Simulation summary

LDA run on YGaN2 in P3m1, No. 156 finished: theoretical direct band gap = 1.283 eV